First-principles data

[r²SCAN+rVV10] rutile TiO2–HfO2 with (101) superlattice ordering, unstressed stack of alternating 1- and 1-cation-plane slabs, Pc space group, ideal rutile coordinate system (remark: not checked against measurements; the cell is polar, so this may be a frozen ferroelectric's response; undoped rutile TiO2 comes out much too soft): ionic polarisation using formal charges = 14.4 μC/cm²
[DFT-LDA] SrTiO3-based perovskite alloy with 1 Y on the Ti sublattice and 1 F on the O sublattice per 4 formula units, zero-stress geometry in P1, lowest-energy atomic arrangement found, axes chosen so that apc ≤ bpc ≤ cpc (remark: not checked against measurements; the cell is polar, so this may be a frozen ferroelectric's response; omits the quantum motion that keeps real SrTiO3 non-polar; includes local shifts around the defects): ionic polarisation using formal charges = 11.9 μC/cm²
[r²SCAN+rVV10] anatase TiO2 co-doped with 1 La on Ti and 1 F on O sites per 8 formula units, energetically most favorable arrangement found, no external stress, Cm space group, axes of the anatase parent cell with a ≤ b (remark: not checked against measurements; functionals give different space groups; the cell is polar, so this may be a frozen ferroelectric's response; includes local shifts around the defects): ionic polarisation using formal charges = 7.1 μC/cm²
[GGA-PBEsol] Ba-substituted perovskite SrTiO3 (4 Ba on Sr sites per 8 formula units), one quasi-random cell, (001) film clamped to the lattice of SrRuO3, space group P42mc, pseudocubic axes a ≤ b (remark: not checked against measurements; for one orientation of the dopants; the cell is polar, so this may be a frozen ferroelectric's response; omits the quantum motion that keeps real SrTiO3 non-polar; includes local shifts around the defects): ionic polarisation using formal charges = 20.8 μC/cm²
[GGA-PBEsol] rutile-type TiO2 with 2 Zr substituted for Ti per 8 formula units, single quasi-random cell, stress σ = 0, SG P1, a ≤ b (ideal rutile axes) (remark: not checked against measurements; the cell is polar, so this may be a frozen ferroelectric's response; undoped rutile TiO2 comes out much too soft; includes local shifts around the defects): ionic polarisation using formal charges = 10.9 μC/cm²
[DFT-LDA] perovskite SrTiO3, (111) film at -0.5% biaxial strain, space group P-1, pseudocubic axes a ≤ b ≤ c (remark: not checked against measurements; functionals disagree on whether it's polar; omits the quantum motion that keeps real SrTiO3 non-polar): ionic polarisation using formal charges = 0.0 μC/cm²
[GGA-PBEsol] SrHfO3-based perovskite alloy with 1 La on the Sr sublattice and 1 N on the O sublattice per 8 formula units, configuration: lowest-energy found, stress: none, space group: Pm, axes: pseudocubic (a ≤ b ≤ c) (remark: not checked against measurements; the cell is polar, so this may be a frozen ferroelectric's response; includes local shifts around the defects): ionic polarisation using formal charges = 1.4 μC/cm²
[DFT-LDA] perovskite SrTiO3 with 1 Zr for Ti in 4 formula units, (111) film clamped to the lattice of SrRuO3, space group P1, pseudocubic axes a ≤ b ≤ c (remark: not checked against measurements; for one orientation of the dopants; the cell is polar, so this may be a frozen ferroelectric's response; omits the quantum motion that keeps real SrTiO3 non-polar; includes local shifts around the defects): ionic polarisation using formal charges = 7.6 μC/cm²
[GGA-PBEsol] TiO2 in the rutile structure with Ga on 2 of the Ti sites and 1 O site left vacant in 8 formula units, most stable structure found, P1 symmetry, (110) film epitaxially constrained to RuO2, axes referred to ideal rutile with a ≤ b (remark: not checked against measurements; for one orientation of the dopants; the cell is polar, so this may be a frozen ferroelectric's response; undoped rutile TiO2 comes out much too soft; includes local shifts around the defects): ionic polarisation using formal charges = 19.4 μC/cm²
[GGA-PBEsol] anatase TiO2 co-doped with 1 P on Ti and 1 N on O sites per 8 formula units, relaxed to zero stress, lowest-energy configuration sampled, SG P1, axes as in ideal anatase, a ≤ b (remark: not checked against measurements; the cell is polar, so this may be a frozen ferroelectric's response; includes local shifts around the defects): ionic polarisation using formal charges = 19.4 μC/cm²
[r²SCAN+rVV10] Hf-substituted perovskite SrTiO3 (1 Hf on Ti sites per 4 formula units), P1 phase under (111) epitaxial strain of +2%, referred to pseudocubic axes a ≤ b ≤ c (remark: not checked against measurements; for one orientation of the dopants; the cell is polar, so this may be a frozen ferroelectric's response; omits the quantum motion that keeps real SrTiO3 non-polar; includes local shifts around the defects): ionic polarisation using formal charges = 15.4 μC/cm²
[GGA-PBEsol] rutile TiO2 codoped with 1 Gd_Ti and 1 Ta_Ti per 8 f.u., most stable of the configurations tested, unstressed, monoclinic Cm, axes as in ideal rutile with a ≤ b (remark: not checked against measurements; the cell is polar, so this may be a frozen ferroelectric's response; its symmetry isn't settled; undoped rutile TiO2 comes out much too soft; includes local shifts around the defects): ionic polarisation using formal charges = 7.8 μC/cm²
[GGA-PBEsol] rutile TiO2 with 1 Zr for Ti in 8 formula units, (001) film at +2% biaxial strain, space group P1, the ideal rutile cell's axes a ≤ b (remark: not checked against measurements; functionals disagree on how polar it is; the cell is polar, so this may be a frozen ferroelectric's response; undoped rutile TiO2 comes out much too soft; includes local shifts around the defects): ionic polarisation using formal charges = 6.2 μC/cm²
[DFT-LDA] rutile-type TiO2 with 1 Hf substituted for Ti per 8 formula units, epitaxial (001) film, misfit strain +2%, C2 symmetry, a ≤ b in the ideal rutile setting (remark: not checked against measurements; functionals disagree on how polar it is; the cell is polar, so this may be a frozen ferroelectric's response; undoped rutile TiO2 comes out much too soft; includes local shifts around the defects): ionic polarisation using formal charges = 3.4 μC/cm²
[r²SCAN+rVV10] rutile-type TiO2 with 1 Sn substituted for Ti per 8 formula units, (101)-oriented film, in-plane lattice fixed to that of SnO2, space group P1, axes as in undistorted rutile (remark: not checked against measurements; for one orientation of the dopants; the cell is polar, so this may be a frozen ferroelectric's response; undoped rutile TiO2 comes out much too soft; includes local shifts around the defects): ionic polarisation using formal charges = 6.5 μC/cm²
[DFT-LDA] RP-structured Sr4Ti3O10, (001) film at +1% biaxial strain, space group Cmce, the ideal Ruddlesden-Popper cell's axes a ≤ b (remark: not checked against measurements; functionals disagree on whether it's polar; one mode may be slightly unstable): ionic polarisation using formal charges = 0.0 μC/cm²
[DFT-LDA] periodic (111) heterostructure of alternating SrTiO3 and BaTiO3 perovskite layers, R3m structure, 1/1 cation layers per period, no external stress, a ≤ b ≤ c in pseudocubic notation (remark: not checked against measurements; the cell is polar, so this may be a frozen ferroelectric's response; omits the quantum motion that keeps real SrTiO3 non-polar): ionic polarisation using formal charges = 12.9 μC/cm²
[r²SCAN+rVV10] Zr-substituted perovskite SrTiO3 (1 Zr on Ti sites per 4 formula units), film orientation: (110), biaxial strain: +2%, SG: P1, axes: pseudocubic, a ≤ b (remark: not checked against measurements; for one orientation of the dopants; the cell is polar, so this may be a frozen ferroelectric's response; omits the quantum motion that keeps real SrTiO3 non-polar; includes local shifts around the defects): ionic polarisation using formal charges = 16.6 μC/cm²
[GGA-PBEsol] rutile TiO2, (100) film clamped to the lattice of RhO2, space group Pnn2, the ideal rutile cell's axes (remark: not checked against measurements; the cell is polar, so this may be a frozen ferroelectric's response; undoped rutile TiO2 comes out much too soft): ionic polarisation using formal charges = 34.5 μC/cm²
[DFT-LDA] rutile TiO2 with 2 Al for Ti and 1 O vacancy in 8 formula units, lowest arrangement found, (110) film clamped to the lattice of IrO2, space group Cm, the ideal rutile cell's axes a ≤ b (remark: not checked against measurements; the cell is polar, so this may be a frozen ferroelectric's response; undoped rutile TiO2 comes out much too soft; includes local shifts around the defects): ionic polarisation using formal charges = 23.0 μC/cm²
[DFT-LDA] anatase TiO2 with 4 Ta for Ti and 1 Ti vacancy in 16 formula units, lowest arrangement found, stress-free, space group C2, the ideal anatase cell's axes a ≤ b (remark: not checked against measurements; functionals disagree on whether it's polar; the cell is polar, so this may be a frozen ferroelectric's response; includes local shifts around the defects): ionic polarisation using formal charges = 2.1 μC/cm²
[GGA-PBEsol] SrTiO3-based perovskite alloy with 2 La on the Sr sublattice and 2 Al on the Ti sublattice per 8 formula units, one quasirandom supercell, relaxed to zero stress, Cm, pseudocubic axes chosen so that a ≤ b ≤ c (remark: not checked against measurements; functionals disagree on whether it's polar; the cell is polar, so this may be a frozen ferroelectric's response; omits the quantum motion that keeps real SrTiO3 non-polar; includes local shifts around the defects): ionic polarisation using formal charges = 2.3 μC/cm²
[GGA-PBEsol] defective CaTiO3 (perovskite, 8 f.u. cell, 1 Ti vacancy + 2 O vacancies), zero-stress geometry in P1, lowest-energy atomic arrangement found, axes chosen so that apc ≤ bpc ≤ cpc (remark: not checked against measurements; the cell is polar, so this may be a frozen ferroelectric's response; includes local shifts around the defects): ionic polarisation using formal charges = 12.2 μC/cm²
[DFT-LDA] perovskite SrTiO3 with 1 La for Sr and 1 Al for Ti in 4 formula units, lowest arrangement found, (111) film at +2% biaxial strain, space group P1, pseudocubic axes a ≤ b ≤ c (remark: not checked against measurements; functionals disagree on how polar it is; for one orientation of the dopants; the cell is polar, so this may be a frozen ferroelectric's response; omits the quantum motion that keeps real SrTiO3 non-polar; includes local shifts around the defects): ionic polarisation using formal charges = 3.3 μC/cm²
[GGA-PBEsol] perovskite SrTiO3 with 1 La for Sr and 1 Ga for Ti in 8 formula units, one quasi-random cell, stress-free, space group P1, pseudocubic axes a ≤ b ≤ c (remark: not checked against measurements; functionals disagree on how polar it is; the cell is polar, so this may be a frozen ferroelectric's response; omits the quantum motion that keeps real SrTiO3 non-polar; includes local shifts around the defects): ionic polarisation using formal charges = 4.9 μC/cm²
[r²SCAN+rVV10] perovskite SrTiO3 with 4 Zr for Ti in 8 formula units, one quasi-random cell, stress-free, space group Cc, pseudocubic axes a ≤ b ≤ c (remark: not checked against measurements; the cell is polar, so this may be a frozen ferroelectric's response; omits the quantum motion that keeps real SrTiO3 non-polar; includes local shifts around the defects): ionic polarisation using formal charges = 11.6 μC/cm²
[GGA-PBEsol] Ca-substituted perovskite BaTiO3 (4 Ca on Ba sites per 8 formula units), orthorhombic Pmm2, single special quasirandom structure, stress-free, pseudocubic axes a ≤ b ≤ c (remark: not checked against measurements; the perovskite cell's tilts and polarity may come from its cation order; the cell is polar, so this may be a frozen ferroelectric's response; includes local shifts around the defects): ionic polarisation using formal charges = 40.2 μC/cm²
[r²SCAN+rVV10] anatase TiO2 supercell of 16 formula units containing 1 substitutional Mg (Ti site) and 1 interstitial Mg, stress-free Pmm2 phase, lowest-energy configuration sampled, parent anatase axes ordered a ≤ b (remark: not checked against measurements; the cell is polar, so this may be a frozen ferroelectric's response; includes local shifts around the defects): ionic polarisation using formal charges = 2.9 μC/cm²
[GGA-PBEsol] periodic (111) heterostructure of alternating SrTiO3 and CaTiO3 perovskite layers, 1 and 1 cation planes in turn, stress-free, space group Pmn21, pseudocubic axes a ≤ b ≤ c (remark: not checked against measurements; the cell is polar, so this may be a frozen ferroelectric's response; omits the quantum motion that keeps real SrTiO3 non-polar): ionic polarisation using formal charges = 10.1 μC/cm²
[r²SCAN+rVV10] Ba-substituted perovskite SrTiO3 (3 Ba on Sr sites per 4 formula units), lowest arrangement found, (111) film clamped to the lattice of SrRuO3, space group Pm, pseudocubic axes a ≤ b ≤ c (remark: not checked against measurements; for one orientation of the dopants; the cell is polar, so this may be a frozen ferroelectric's response; omits the quantum motion that keeps real SrTiO3 non-polar; includes local shifts around the defects): ionic polarisation using formal charges = 17.6 μC/cm²
[r²SCAN+rVV10] periodic (111) heterostructure of alternating SrTiO3 and LaScO3 perovskite layers, 1 and 1 cation planes in turn, stress-free, space group Pc, pseudocubic axes a ≤ b ≤ c (remark: not checked against measurements; the cell is polar, so this may be a frozen ferroelectric's response; omits the quantum motion that keeps real SrTiO3 non-polar): ionic polarisation using formal charges = 2.6 μC/cm²
[DFT-LDA] Ti-site co-substituted CaTiO3 perovskite (1 Sc + 1 Ta, 8-f.u. cell), zero-stress geometry in P1, lowest-energy atomic arrangement found, axes chosen so that apc ≤ bpc ≤ cpc (remark: not checked against measurements; the cell is polar, so this may be a frozen ferroelectric's response; includes local shifts around the defects): ionic polarisation using formal charges = 4.2 μC/cm²